DFT results

Task: estimate the HSE06 (relaxed in HSE06) result for one added water molecule (whole or as two hydroxyls) in amorphous InGaZnO4 (cooled at 270 K/ps) (at a site beside a void where it rests at charge 0 as two hydroxyls, with O bonded to Ga at 2.04 Å, In at 2.15 Å, In at 2.27 Å, and O bonded to Zn at 2.00 Å, In at 2.22 Å, In at 2.35 Å) (remark: a learned potential made the glass; not checked against measurements, and a related check on crystals missed; one site in one model).
Answer: energy of the hydroxyl pair with respect to the undissociated molecule -0.32 eV